DFT results

Ba2Au6Tl5In (space group Pm)
functional: r²SCAN
average distance d_avg from In to the 7 nearest atoms: 3.024 Å
average distance d_avg from Tl to the 7 nearest atoms: 3.080 Å